DFT results

| formula | symmetry | system | theory | remark | result | experimental value |
|---|---|---|---|---|---|---|
| SnCu₄Ag | F4̄3m, No. 216 | - | SevenNet-l3i5 (machine-learned potential) | - | lowest optical phonon at the zone centre (negative if imaginary) 65.01 cm⁻¹ | - |
| Ta3Cr2 | I4/mmm | on the lattice of V3Cr2 | r2SCAN meta-GGA | - | density of states within about 0.2 eV of the Fermi level 0.695 states/eV per atom | - |
| fluorite-type In₂Au | - | +3.6% shear strain between [001] and [110] | r2SCAN+SOC | - | shear stress 1.022 GPa | - |
| LaNaSi₂O₆ | P4/mmm, No. 123 | - | DFT (PBEsol) | doubtful | hole mass (harmonic mean over directions) 1.286 m_e | - |
| Zn₂HgCdTe₂Se₂ | P1, No. 1 | on the lattice of MgHgZn2Te2Se2 | r2SCAN meta-GGA | - | mean electron effective mass 0.08 electron masses | - |
| RbKCdO2 | I4mm | -3% biaxial strain in the (001) plane | HSE06 hybrid DFT | - | lattice constant a 3.926 Å; lattice constant c 14.68 Å; density 3.950 g/cm³; mean distance to the nearest neighbour 2.307 Å; shortest distance from O to its first shell of neighbours 1.967 Å; longest distance from O to its first shell of neighbours 1.971 Å | - |
| copper zinc germanium sulfide (Cu₂ZnGeS₄) | Ama2, No. 40 | - | HSE06 hybrid DFT | - | theoretical band gap 1.68 eV | Cu2ZnGeS4 (wurtz-stannite, Pmn21): band gap 2.14 eV (indirect, E parallel to b, extrapolated to 0 K, polarised optical absorption) |
| In₂Rh₄HfSi | P4/mmm, No. 123 | - | HSE06 hybrid DFT | - | lowest optical phonon at the zone centre (negative if imaginary) 87.47 cm⁻¹ | - |
| InCoHf₂ | P4/mmm, No. 123 | no spin | HISS | doubtful: it includes the strain energy of another functional's geometry | energy relative to the ferromagnetic start 1127 meV per Co atom | - |
| Ag₈SbP₂ | C2/m, No. 12 | - | DFT (PBEsol) | - | formation energy 0.11 eV per atom | - |
| CrLiRb₂I₆ | P3̄m1, No. 164 | - | WC | - | formation energy -1.19 eV per atom | - |
| CaNiO3 | Pm-3m | - | r2SCAN meta-GGA | - | volume 10.3 Å³ per atom | - |
| C₃NH₅Cl | - | freestanding sheet | DFT (PBEsol) | without LO-TO splitting | highest zone-center phonon frequency 3110 cm⁻¹ | - |
| Zn₃PbSSe₃ | Pmm2, No. 25 | +1% uniaxial strain along [010] | r2SCAN meta-GGA | - | mean electron effective mass 0.28 electron masses | - |
| SnNi₆Cr | P4/mmm, No. 123 | -1% uniaxial strain along [001] | r2SCAN meta-GGA | - | density of states within about 0.2 eV of the Fermi level 0.987 states/eV per atom; spin polarisation near the Fermi level 48.68 %; largest spin moment on one atom 2.589 μB; energy relative to the unstrained cell 0.433 meV/atom; uniaxial stress, positive in tension -1.326 GPa | - |
| Hf₂FeKO₆ | Amm2, No. 38 | - | r2SCAN meta-GGA | not the ground state; doubtful | mean electron effective mass 5.09 electron masses | - |